DFT results

Within r²SCAN, the (001) surface of orthorhombic Ti2NbAl (remark: on (001), with the saddle 0.62 eV below the gas) is found to have a DFT-r2SCAN reaction barrier for NH3 dissociation starting from the free molecule and clean surface of 0.00 eV.

The (10-10) surface of ThFeCo4 (P-6m2) was studied in r²SCAN (remark: on the ThCo side of (10−10), with the saddle 0.27 eV below the gas), where its DFT-r2SCAN reaction barrier for NH3 dissociation starting from the free molecule and clean surface equals 0.00 eV.

The (11-24) surface of CaSmGa (P6_3/mmc) was studied in r²SCAN (remark: on (11−24)), where its DFT-r2SCAN reaction barrier for NH3 dissociation starting from the free molecule and clean surface equals 0.00 eV.

Within r²SCAN, the (01-12) surface of Sc5Zr3N8 (R-3m) (remark: on the Sc3ZrN4 side of (01−12), with the saddle 0.10 eV below the gas) is found to have a DFT-r2SCAN reaction barrier for NH3 dissociation starting from the free molecule and clean surface of 0.00 eV.

Within r²SCAN, the (151) surface of LaSn2 (Cmmm) (remark: on (151), N next to La, H to La and Sn) is found to have a DFT-r2SCAN reaction barrier for NH3 dissociation starting from the free molecule and clean surface of 0.39 eV, a r²SCAN barrier height ΔE‡ for dissociating adsorbed NH3 of 1.27 eV, a r2SCAN saddle-point energy for NH3 dissociation of 0.393 eV and an adsorption energy ΔE_ads of NH3 dissociated into neighboring fragments, calculated with r2SCAN of -0.22 eV.

Within r²SCAN, the (11-21) surface of C40 niobium disilicide (P6_222) (remark: on (11−21), with the saddle 0.10 eV below the gas) is found to have a DFT-r2SCAN reaction barrier for NH3 dissociation starting from the free molecule and clean surface of 0.00 eV.

The (001) surface of Hf4NbN4 (I4/m) was studied in r²SCAN (remark: on (001), with the saddle 0.10 eV below the gas), where its DFT-r2SCAN reaction barrier for NH3 dissociation starting from the free molecule and clean surface equals 0.00 eV.

The (100) surface of inverse perovskite Ca3SnO was studied in r²SCAN (remark: on (100), with the saddle 0.56 eV below the gas), where its DFT-r2SCAN reaction barrier for NH3 dissociation starting from the free molecule and clean surface equals 0.00 eV.

The (0001) surface of HoNbB4 (P6/mmm) was studied in r²SCAN (remark: on (0001), with the saddle 0.40 eV below the gas), where its DFT-r2SCAN reaction barrier for NH3 dissociation starting from the free molecule and clean surface equals 0.00 eV.

Within r²SCAN, the (010) surface of GdSn2 (Cmcm) (remark: on the Gd side of (010), N next to Gd, H to Gd and Sn) is found to have a DFT-r2SCAN reaction barrier for NH3 dissociation starting from the free molecule and clean surface of 0.34 eV, a r²SCAN barrier height ΔE‡ for dissociating adsorbed NH3 of 1.26 eV and a r2SCAN saddle-point energy for NH3 dissociation of 0.343 eV.

Within r²SCAN, the (011) surface of MnP-type NiSi (Pnma) (remark: on (011), with the saddle 0.15 eV below the gas) is found to have a DFT-r2SCAN reaction barrier for NH3 dissociation starting from the free molecule and clean surface of 0.00 eV.

The (111) surface of Sc2SbS (Pnma) was studied in r²SCAN (remark: on (111), with the saddle 0.52 eV below the gas), where its DFT-r2SCAN reaction barrier for NH3 dissociation starting from the free molecule and clean surface equals 0.00 eV.

The (010) surface of DyGa (Cmcm) was studied in r²SCAN (remark: on (010), with the saddle 0.13 eV below the gas), where its DFT-r2SCAN reaction barrier for NH3 dissociation starting from the free molecule and clean surface equals 0.00 eV.

The (100) surface of SrCu2Ga3 (Cmcm) was studied in r²SCAN (remark: on the SrGa side of (100), with the saddle 0.06 eV below the gas), where its DFT-r2SCAN reaction barrier for NH3 dissociation starting from the free molecule and clean surface equals 0.00 eV.

The (201) surface of V2FeB2 (P4/mbm) was studied in r²SCAN (remark: on (201), with the saddle 0.33 eV below the gas), where its DFT-r2SCAN reaction barrier for NH3 dissociation starting from the free molecule and clean surface equals 0.00 eV.

Within r²SCAN, the (102) surface of MgGa2SiAs4 (I-42m) (remark: on (102), with the saddle 0.41 eV below the gas) is found to have a DFT-r2SCAN reaction barrier for NH3 dissociation starting from the free molecule and clean surface of 0.00 eV.

The (110) surface of Ho5ZnIn4 (P4/mmm) was studied in r²SCAN (remark: on (110), with the saddle 0.09 eV below the gas), where its DFT-r2SCAN reaction barrier for NH3 dissociation starting from the free molecule and clean surface equals 0.00 eV.

The (20-1) surface of Sc5Ge2 (C2/c) was studied in r²SCAN (remark: on (20−1), with the saddle 0.61 eV below the gas), where its DFT-r2SCAN reaction barrier for NH3 dissociation starting from the free molecule and clean surface equals 0.00 eV.

The (121) surface of Hf3Ni4Ge4 (Immm) was studied in r²SCAN (remark: on (121), with the saddle 0.61 eV below the gas), where its DFT-r2SCAN reaction barrier for NH3 dissociation starting from the free molecule and clean surface equals 0.00 eV.

Within r²SCAN, the (20-1) surface of Zr2NiGa3 (Cm) (remark: on the first side of (20−1), with the saddle 0.37 eV below the gas) is found to have a DFT-r2SCAN reaction barrier for NH3 dissociation starting from the free molecule and clean surface of 0.00 eV.

The (10-1) surface of TiNb2C2 (C2/c) was studied in r²SCAN (remark: on (10−1), with the saddle 0.41 eV below the gas), where its DFT-r2SCAN reaction barrier for NH3 dissociation starting from the free molecule and clean surface equals 0.00 eV.

The (001) surface of CaNiAl4 (Pmma) was studied in r²SCAN (remark: on (001), with the saddle 0.01 eV below the gas), where its DFT-r2SCAN reaction barrier for NH3 dissociation starting from the free molecule and clean surface equals 0.00 eV.

Within r²SCAN, the (001) surface of Sc2HfN3 (I4/mmm) (remark: on (001), with the saddle 0.02 eV below the gas) is found to have a DFT-r2SCAN reaction barrier for NH3 dissociation starting from the free molecule and clean surface of 0.00 eV.

Within r²SCAN, the (100) surface of Ca3InO (Pm-3m) (remark: on the Ca2O side of (100), with the saddle 0.02 eV below the gas) is found to have a DFT-r2SCAN reaction barrier for NH3 dissociation starting from the free molecule and clean surface of 0.00 eV.

Within r²SCAN, the (10-1) surface of Hf5NbN6 (C2/m) (remark: on (10−1), with the saddle 0.26 eV below the gas) is found to have a DFT-r2SCAN reaction barrier for NH3 dissociation starting from the free molecule and clean surface of 0.00 eV.

Within r²SCAN, the (11-20) surface of Fe4CoGa2 (R-3m) (remark: on (11−20), nearest to Fe) is found to have a DFT-r2SCAN reaction barrier for NH3 dissociation starting from the free molecule and clean surface of 0.23 eV, a r²SCAN barrier height ΔE‡ for dissociating adsorbed NH3 of 1.00 eV and a r2SCAN saddle-point energy for NH3 dissociation of 0.23 eV.

Within r²SCAN, the (0001) surface of Li3AgZn (R3m) (remark: on the second side of (0001), next to Li) is found to have a DFT-r2SCAN reaction barrier for NH3 dissociation starting from the free molecule and clean surface of 0.21 eV, a r²SCAN barrier height ΔE‡ for dissociating adsorbed NH3 of 0.92 eV and a r2SCAN saddle-point energy for NH3 dissociation of 0.208 eV.

The (112) surface of TiNbAl6 (P4/mmm) was studied in r²SCAN (remark: on (112), with the saddle 0.06 eV below the gas), where its DFT-r2SCAN reaction barrier for NH3 dissociation starting from the free molecule and clean surface equals 0.00 eV.

Within r²SCAN, the (101) surface of HfMoSi (Pnma) (remark: on (101), with the saddle 0.69 eV below the gas) is found to have a DFT-r2SCAN reaction barrier for NH3 dissociation starting from the free molecule and clean surface of 0.00 eV.

The (100) surface of ZrNi4In (F-43m) was studied in r²SCAN (remark: on (100), with the saddle 0.46 eV below the gas), where its DFT-r2SCAN reaction barrier for NH3 dissociation starting from the free molecule and clean surface equals 0.00 eV.

The (01-18) surface of Zr3TaN4 (R-3m) was studied in r²SCAN (remark: on (01−18), with the saddle 0.09 eV below the gas), where its DFT-r2SCAN reaction barrier for NH3 dissociation starting from the free molecule and clean surface equals 0.00 eV.

Within r²SCAN, the (001) surface of Tb2Ta2C3 (C2/m) (remark: on the C side of (001), with the saddle 0.44 eV below the gas) is found to have a DFT-r2SCAN reaction barrier for NH3 dissociation starting from the free molecule and clean surface of 0.00 eV.